| Formula | System | Method | Density of states N(E) averaged over approximately EF ± 0.2 eV [states/eV per atom] |
|---|---|---|---|
| NbO2 | 2D sheet | PBE | 0.748 |